[r²SCAN] one H trapped in an O vacancy in amorphous InGaZnO4, total charge +1, r(Ga–H) = 1.58 Å, r(H···O) = 2.75 Å to the nearest O (remark: a learned potential made the glass; this method's wavenumbers just missed their lab check): wavenumber of the stiffest harmonic H mode = 1822 1/cm, H Bader charge = -0.44 e